At the rev-vdW-DF2 level, Zr2PdS6 in P-1, No. 2 shows a m_e* of 0.39 m₀.
At the PBEsol+DMFT level, MgNi2Ga in P4/mmm shows a maximum long-time d-shell magnetic moment in the paramagnetic phase of 0.065 μB, a highest instantaneous on-site magnetic moment of the d electrons of 0.920 μB and a quasiparticle mass enhancement factor m*/m_b of 1.249.